Within r2SCAN, Zn9In3Ga2 (#71) is found to have a bare intraband plasma frequency ħω_p of 8.61 eV, a minimum Drude plasma frequency over polarization directions of 7.79 eV, a lowest bulk plasmon energy of 12.03 eV, a localised surface plasmon Q factor (−ε_1/ε_2) for 633 nm light of 2.3, a solar-weighted absorptance of an optically thick sample of 11 % and a luminous transmittance of a 10 nm thick film of 13 %.
Within r2SCAN, Ba2Mg4ZnGa3 (P-4m2) is found to have a bare intraband plasma frequency ħω_p of 4.02 eV, a minimum Drude plasma frequency over polarization directions of 3.48 eV, a lowest bulk plasmon energy of 10.67 eV, a localised surface plasmon Q factor (−ε_1/ε_2) for 633 nm light of 0.24, a solar-weighted absorptance of an optically thick sample of 38 % and a luminous transmittance of a 10 nm thick film of 37 %.
Within r2SCAN, La3Pd2Al9 (#71) is found to have a bare intraband plasma frequency ħω_p of 2.88 eV, a minimum Drude plasma frequency over polarization directions of 2.38 eV, a lowest bulk plasmon energy of 13.46 eV, a localised surface plasmon Q factor (−ε_1/ε_2) for 633 nm light of 0.09, a solar-weighted absorptance of an optically thick sample of 41 % and a luminous transmittance of a 10 nm thick film of 19 %.
Ti3Pd5 (Ibam) was studied in r2SCAN, where its bare intraband plasma frequency ħω_p equals 2.59 eV, its minimum Drude plasma frequency over polarization directions equals 2.31 eV, its lowest bulk plasmon energy equals 10.58 eV, its solar-weighted absorptance of an optically thick sample equals 46 %, its luminous transmittance of a 10 nm thick film equals 19 % and its spectral extent of optical hyperbolicity equals 0.00 eV.
Sr2C2I (#2) was studied in r2SCAN+rVV10, where its bare intraband plasma frequency ħω_p equals 1.87 eV, its minimum Drude plasma frequency over polarization directions equals 0.95 eV, its lowest bulk plasmon energy equals 11.67 eV, its solar-weighted absorptance of an optically thick sample equals 75 %, its luminous transmittance of a 10 nm thick film equals 78 % and its spectral extent of optical hyperbolicity equals 0.51 eV.
Within r2SCAN, CuTi2Se4 (#227) is found to have a bare intraband plasma frequency ħω_p of 1.94 eV, a lowest bulk plasmon energy of 19.18 eV, a solar-weighted absorptance of an optically thick sample of 63 %, a luminous transmittance of a 10 nm thick film of 37 % and an average imaginary part of the interband relative permittivity (800–2500 nm) of 10.
Within r2SCAN, Fe5Pt (#123) is found to have a bare intraband plasma frequency ħω_p of 5.81 eV, a minimum Drude plasma frequency over polarization directions of 5.70 eV, a localised surface plasmon Q factor (−ε_1/ε_2) for 633 nm light of 0.24, a solar-weighted absorptance of an optically thick sample of 36 %, a luminous transmittance of a 10 nm thick film of 23 % and an average imaginary part of the interband relative permittivity (800–2500 nm) of 32.
Within r2SCAN, BaFeZnGa2 (#123) is found to have a bare intraband plasma frequency ħω_p of 1.64 eV, a minimum Drude plasma frequency over polarization directions of 1.48 eV, a lowest bulk plasmon energy of 12.00 eV, a solar-weighted absorptance of an optically thick sample of 50 %, a luminous transmittance of a 10 nm thick film of 23 % and a spectral extent of optical hyperbolicity of 0.00 eV.
Pt2ZnSi2 (#12) was studied in r2SCAN, where its bare intraband plasma frequency ħω_p equals 4.43 eV, its minimum Drude plasma frequency over polarization directions equals 4.04 eV, its lowest bulk plasmon energy equals 18.21 eV, its solar-weighted absorptance of an optically thick sample equals 52 %, its luminous transmittance of a 10 nm thick film equals 21 % and its spectral extent of optical hyperbolicity equals 0.00 eV.
Within r2SCAN, Y2Mg15Zn2 (#166) is found to have a bare intraband plasma frequency ħω_p of 3.31 eV, a minimum Drude plasma frequency over polarization directions of 3.19 eV, a lowest bulk plasmon energy of 11.04 eV, a localised surface plasmon Q factor (−ε_1/ε_2) for 633 nm light of 0.78, a solar-weighted absorptance of an optically thick sample of 25 % and a luminous transmittance of a 10 nm thick film of 17 %.
Within r2SCAN, YMnNiC2 (I-4m2) is found to have a bare intraband plasma frequency ħω_p of 3.95 eV, a lowest bulk plasmon energy of 13.33 eV, a solar-weighted absorptance of an optically thick sample of 48 %, a luminous transmittance of a 10 nm thick film of 24 %, a spectral extent of optical hyperbolicity of 0.00 eV and an average imaginary part of the interband relative permittivity (800–2500 nm) of 24.
LaPdPt2 (#123) was studied in r2SCAN, where its bare intraband plasma frequency ħω_p equals 5.03 eV, its minimum Drude plasma frequency over polarization directions equals 4.43 eV, its lowest bulk plasmon energy equals 1.13 eV, its optical transparency window width ΔE above the plasmon equals 0.00 eV, its solar-weighted absorptance of an optically thick sample equals 50 % and its luminous transmittance of a 10 nm thick film equals 17 %.
Within r2SCAN, Pt2RhIn (#119) is found to have a bare intraband plasma frequency ħω_p of 4.78 eV, a minimum Drude plasma frequency over polarization directions of 4.44 eV, a lowest bulk plasmon energy of 20.72 eV, a localised surface plasmon Q factor (−ε_1/ε_2) for 633 nm light of 0.04, a solar-weighted absorptance of an optically thick sample of 37 % and a luminous transmittance of a 10 nm thick film of 16 %.
Within r2SCAN, NiPtSn2 (#164) is found to have a bare intraband plasma frequency ħω_p of 7.11 eV, a minimum Drude plasma frequency over polarization directions of 5.26 eV, a lowest bulk plasmon energy of 15.28 eV, a localised surface plasmon Q factor (−ε_1/ε_2) for 633 nm light of 0.38, a solar-weighted absorptance of an optically thick sample of 35 % and a luminous transmittance of a 10 nm thick film of 32 %.
Within r2SCAN, BaIrAl2 (#160) is found to have a bare intraband plasma frequency ħω_p of 4.14 eV, a minimum Drude plasma frequency over polarization directions of 1.80 eV, a lowest bulk plasmon energy of 11.28 eV, a localised surface plasmon Q factor (−ε_1/ε_2) for 633 nm light of 0.80, a solar-weighted absorptance of an optically thick sample of 43 % and a luminous transmittance of a 10 nm thick film of 47 %.
ruthenium monoboride (#194) was studied in r2SCAN, where its bare intraband plasma frequency ħω_p equals 5.71 eV, its minimum Drude plasma frequency over polarization directions equals 2.85 eV, its lowest bulk plasmon energy equals 1.45 eV, its interband threshold energy E_ib equals 0.49 eV, its optical transparency window width ΔE above the plasmon equals 0.00 eV and its solar-weighted absorptance of an optically thick sample equals 49 %.
Ti3Cu4In2 (#164) was studied in r2SCAN, where its bare intraband plasma frequency ħω_p equals 2.71 eV, its minimum Drude plasma frequency over polarization directions equals 2.66 eV, its lowest bulk plasmon energy equals 14.25 eV, its solar-weighted absorptance of an optically thick sample equals 48 %, its luminous transmittance of a 10 nm thick film equals 25 % and its spectral extent of optical hyperbolicity equals 0.00 eV.
Within r2SCAN, MnRuRhZn (#216) is found to have a bare intraband plasma frequency ħω_p of 3.19 eV, a lowest bulk plasmon energy of 19.56 eV, a localised surface plasmon Q factor (−ε_1/ε_2) for 633 nm light of 0.14, a solar-weighted absorptance of an optically thick sample of 35 %, a luminous transmittance of a 10 nm thick film of 19 % and an average imaginary part of the interband relative permittivity (800–2500 nm) of 67.
Within r2SCAN, Pd3Pt2Ag (#123) is found to have a bare intraband plasma frequency ħω_p of 5.87 eV, a minimum Drude plasma frequency over polarization directions of 4.88 eV, a localised surface plasmon Q factor (−ε_1/ε_2) for 633 nm light of 0.85, a solar-weighted absorptance of an optically thick sample of 25 %, a luminous transmittance of a 10 nm thick film of 22 % and a spectral extent of optical hyperbolicity of 0.00 eV.
Within r2SCAN, YRh2P (Cmcm) is found to have a bare intraband plasma frequency ħω_p of 3.52 eV, a minimum Drude plasma frequency over polarization directions of 2.91 eV, a localised surface plasmon Q factor (−ε_1/ε_2) for 633 nm light of 0.07, a solar-weighted absorptance of an optically thick sample of 44 %, a luminous transmittance of a 10 nm thick film of 23 % and an average imaginary part of the interband relative permittivity (800–2500 nm) of 32.
Within r2SCAN, MgSc2Zr3N6 (#12) is found to have a bare intraband plasma frequency ħω_p of 5.18 eV, a minimum Drude plasma frequency over polarization directions of 4.99 eV, a lowest bulk plasmon energy of 1.99 eV, an optical transparency window width ΔE above the plasmon of 0.82 eV, a localised surface plasmon Q factor (−ε_1/ε_2) for 633 nm light of 0.35 and a solar-weighted absorptance of an optically thick sample of 45 %.
Within r2SCAN, YbB6 (Pm-3m) is found to have a bare intraband plasma frequency ħω_p of 1.73 eV, a lowest bulk plasmon energy of 18.90 eV, a solar-weighted absorptance of an optically thick sample of 70 %, a luminous transmittance of a 10 nm thick film of 72 % and an average imaginary part of the interband relative permittivity (800–2500 nm) of 13.
Within r2SCAN, Er7Ni2Te2 (#44) is found to have a bare intraband plasma frequency ħω_p of 2.10 eV, a minimum Drude plasma frequency over polarization directions of 1.01 eV, a lowest bulk plasmon energy of 14.70 eV, a solar-weighted absorptance of an optically thick sample of 51 %, a luminous transmittance of a 10 nm thick film of 37 % and a spectral extent of optical hyperbolicity of 0.00 eV.
Within r2SCAN, Sr2Mg3ZnSn4 (#115) is found to have a bare intraband plasma frequency ħω_p of 4.41 eV, a minimum Drude plasma frequency over polarization directions of 0.72 eV, a lowest bulk plasmon energy of 11.70 eV, a solar-weighted absorptance of an optically thick sample of 45 %, a luminous transmittance of a 10 nm thick film of 18 % and a spectral extent of optical hyperbolicity of 0.86 eV.